First-principles data

sodium mercury technetium oxide (NaHg₂TcO₄) (space group I4̄m2, no. 119) was studied in DFT-HSE06, where its calculated electronic band gap equals 2.02 eV. Within DFT-r2SCAN, Gd7LuO12 (space group I212121) is found to have a number of 4f electrons per lutetium atom in filled states of 14, a Lu 4f-band center vs. VBM (occupied states) of -1.56 eV, a number of 2p electrons per oxygen atom in filled states of 4.9 and an O 2p-band center vs. VBM (occupied states) of -1.63 eV. SrBe2H6 (space group C2/m) was studied in DFT-r2SCAN, where its ΔHf equals -0.33 eV atom⁻¹. intermetallic Sr₂PdPtSn₄ (space group Amm2, no. 38) was studied in DFT-r2SCAN, where its average interband contribution to Im(ε) in the 800–2500 nm range equals 20. Within DFT-r2SCAN, intermetallic MgCo₄Ga₁₁ (space group P2/m, no. 10) is found to have a minimum cobalt–gallium bond distance d_min of 2.31 Å and a minimum magnesium–cobalt bond distance d_min of 2.52 Å. Within r2SCAN+rVV10, NpI3 (space group Cmcm) is found to have a total magnetic moment per atom of 0.00 μB per atom. intermetallic Hf₃PdCu₂Al₃ (space group P6̄2m, no. 189) was studied in DFT-r2SCAN, where its atomic volume equals 16.5 Å^3/atom. intermetallic YPt₆Ga₄ (space group P6̄m2, no. 187) was studied in DFT-r2SCAN, where its B0 equals 182 GPa. ordered Ba₀.₂₅Sr₀.₇₅Pt₂ (space group R3m, no. 160) was studied in DFT-r2SCAN, where its Im ε_inter at ħω = 3 eV equals 9.1 and its Im ε_inter at ħω = 5 eV equals 7.5. Within r2SCAN+rVV10, rubidium magnesium neptunium sulfide (Rb₂MgNp₂S₆) (space group C2/m, no. 12) is found to have an EFG tensor eigenvalue Vzz for Rb of -6.07 ×10²¹ V/m², a Rb quadrupolar asymmetry parameter ηQ of 0.08, a magnitude of CQ(Rb) of 19.6 MHz, a max. NQR freq. (Rb) of 9.81 MHz, an EFG tensor eigenvalue Vzz for Mg of -0.38 ×10²¹ V/m² and a Mg quadrupolar asymmetry parameter ηQ of 0.51. MnInO3 (space group P63cm) was studied in DFT-r2SCAN, where its mean Mn spin magnetic moment including the spin polarization it induces equals 3.82 μB. Within DFT-r2SCAN, NaLi3Rh2O6 (space group C2/m) is found to have an EFG tensor eigenvalue Vzz for Na of -0.53 ×10²¹ V/m², a Na quadrupolar asymmetry parameter ηQ of 0.71, a magnitude of CQ(Na) of 1.34 MHz, a max. NQR freq. (Na) of 0.727 MHz, an EFG tensor eigenvalue Vzz for Rh of -10.9 ×10²¹ V/m² and a Rh quadrupolar asymmetry parameter ηQ of 0.28. yttrium rhodium phosphide (Y₂Rh₆P) (space group Fm3̄m, no. 225) was studied in DFT-r2SCAN, where its real part of the relative permittivity at 633 nm equals 3.6 and its Im(ε) at 633 nm equals 28. Within DFT-r2SCAN, Ce₄TiO₄S₄ (space group C2/m, no. 12) is found to have a ΔHf of -2.99 eV atom⁻¹. Within DFT-r2SCAN, intermetallic Ir₃Sn₄ (space group R3̄m, no. 166) is found to have a real part of the relative permittivity at 633 nm of -1.3 and an Im(ε) at 633 nm of 14. Within r2SCAN+rVV10, Pu₃I₇Cl (space group P3m1, no. 156) is found to have a number of 6d electrons per plutonium atom in filled states of 1.7, a number of 5f electrons per plutonium atom in filled states of 5.6, a band center ε_5f − EF of occupied Pu states of -1.04 eV, a number of 5p electrons per iodine atom in filled states of 5.2, a band center ε_5p − EF of occupied I states of -3.28 eV and a number of 3p electrons per chlorine atom in filled states of 5.3. La2Os2Cl (space group P63/mmc) was studied in r2SCAN+rVV10, where its average interband contribution to Im(ε) in the 800–2500 nm range equals 18. Within r2SCAN+U, barium calcium cobalt fluoride (BaCa₂CoF₈) (space group P2/m, no. 10) is found to have a B0 of 78 GPa. strontium calcium fluoride (Sr₂CaF₇) (space group C2/m, no. 12) was studied in r2SCAN shifted to the HSE06 gap, where its calculated optical absorption onset relative to Eg equals 0.04 eV, its direct absorption onset at α = 10 μm⁻¹ equals 1.61 eV, its direct-transition absorption coefficient α(589 nm) equals 4.0 per μm and its η_max of an ideal 0.5 μm thick solar cell (direct transitions only) equals 29.6 %. strontium bismuth iron oxide (Sr₂BiFeO₆) (space group P2₁/c, no. 14) was studied in r2SCAN+U, where its C44 equals 84.1 GPa, its C55 equals 77.8 GPa, its C66 equals 63.1 GPa, its C15 equals 2.5 GPa, its C25 equals 3.6 GPa and its C35 equals -5.2 GPa. uranium niobium boride (UNbB₄) (space group P6/mmm, no. 191) was studied in DFT-r2SCAN, where its calculated band gap with SOC equals 0.00 eV. potassium lithium manganese oxide (K₁₁LiMn₄O₁₆) (space group I4̄2m, no. 121) was studied in r2SCAN+U, where its calculated minimum vertical gap between the valence and conduction bands equals 2.36 eV. lanthanum iridium zinc germanide (La₂IrZn₃Ge₄) (space group P4̄m2, no. 115) was studied in DFT-r2SCAN, where its number of 5d electrons per lanthanum atom in filled states equals 2.3, its band center ε_5d − EF of occupied La states equals -2.79 eV, its number of 4f electrons per lanthanum atom in filled states equals 0.2, its band center ε_4f − EF of occupied La states equals -1.73 eV, its number of 5d electrons per iridium atom in filled states equals 8.2 and its band center ε_5d − EF of occupied Ir states equals -2.54 eV. SrLa2SnC (space group P4/mmm) was studied in DFT-HSE06, where its calculated band gap with SOC equals 0.00 eV.